First-principles data

DFT (PBEsol) gives GaAl3N4 (P3m1) (remark: without LO-TO splitting) a top zone-centre optical mode of 806 1/cm.
DFT (PBEsol) gives Sc3InAl2N6 (P3m1) (at 6 GPa) (remark: without LO-TO splitting) a top zone-centre optical mode of 721 1/cm.
DFT (LDA) gives SnSi3 (P-4m2) (-3% biaxial strain in the (001) plane) (remark: without LO-TO splitting) a top zone-centre optical mode of 476 1/cm.
DFT (PBEsol) gives PbZrO3 (lead zirconate) (P4mm) (remark: without LO-TO splitting) a top zone-centre optical mode of 554 1/cm.